Simulation summary

At the PBEsol on HSE06 geometries level, K on the Ga site (K$_\text{Ga}$) in beta-gallium(III) oxide (charge -1, spin 1/2, on the Ga site with 6 O at a mean 2.00 Å, about C1 symmetry, nucleus: Ga with 6 O at 1.93 to 2.08 Å, 3.26 Å from the atom with the most spin) (remark: this charge is never the stable one) shows a quadrupole coupling eQVzz/h of ⁶⁹Ga of 9.74 MHz and a net spin on the atom (in its Voronoi cell) of -0.001 electrons.

At the RPBE//r2SCAN+rVV10 level, initially bare amorphous InGaZnO4, after adsorbing 6.0 HBr per nm² (1.16 nm² cell) (remark: a rebuilt layer, which a real surface needn't reach; one patch of a glass that a learned potential made) shows a shift of the vacuum level from the unmodified surface (against the potential deep in the slab) of 0.27 eV.

At the PBEsol on r2SCAN geometries level, Cr on the Ta site (Cr$_\text{Ta}$) in tantalum hemicarbide (P$\bar{3}$m1) (chemical potentials bounded by the elemental phases or spontaneous vacancy formation, competing compounds not considered) (remark: not checked against measurements) shows a solution energy (Ta-rich, Cr from bulk Cr) of 1.45 eV and a solution energy (C-rich, Cr from bulk Cr) of 0.45 eV.

According to optB86b-vdW on r2SCAN geometries, interstitial Au (Au$_\text{i}$) diffusion in titanium disilicide (Cmcm) (axes a < c < b) (remark: not checked against measurements) has a migration barrier (along [100]) of 1.39 eV, a migration barrier (within the (010) plane) of 1.39 eV, a upper bound on the migration barrier (in all three dimensions) of 2.47 eV and a solution energy at the highest saddle (against bulk Au) of 5.29 eV.

At the DFT (LDA) level, NbOI$_{2}$-type NbOClI monolayer, Cl/I bridge-ordered, metals dimerized across Cl (polar input structure, geometry optimized) (remark: the same calculation in r2SCAN+rVV10 missed its lab check; it has no polar well) shows a polar displacement of the metals along the metal-oxygen chain axis of -0.001 Å.

At the binary-encounter-Bethe (BEB) theory on G0W0 levels//ωB97X-D3(BJ) level, gaseous SiFClI2 (name: chlorofluorodiiodosilane) (remark: not checked against measurements) shows a total electron-impact ionization cross section at 100 eV of 16.0 Å², a total electron-impact ionization cross section at 200 eV of 12.2 Å², a total electron-impact ionization cross section at 500 eV of 6.91 Å² and a total electron-impact ionization cross section at 1000 eV of 4.13 Å².

According to HISS, interstitial O in HfO2 (Pca21) (net spin 0 μB at charge +2 and 1 μB at charge +1, in a metastable form at charge +1) (remark: a lower electronic state was found; one charge is never the lowest (negative U); such values missed their lab check) has a vertical emission energy if radiative (electron capture at charge +2) of 0.38 eV and a vertical photoionization energy (hole release from charge +2) of 6.59 eV.

According to r2SCAN+rVV10, a loss peak (mostly the O-H stretch of OH bonded to two Al; the lower in wavenumber of 2 such) in the infrared difference spectrum (after less before, reacting groups only, field normal to the surface, 20 cm-1 line width) of the step O-H* + RuCp2 → O-Ru(C5H5)* + CpH on hydroxylated (0001) surface of α-Al$_{2}$O$_{3}$ at a bridging OH coverage of 15.3 nm⁻² (supercell cross-section 1.4 nm²) (remark: not checked against measurements; the product may have lower forms) has an infrared intensity lost (per cell, as that of one line of the same height) of 1.8 km/mol.